DFT results

formula & symmetry & case & method & γ_surf [J/m2] \\
\hline
LaScGe & I4/mmm & (001) surface & r2SCAN & 0.63 \\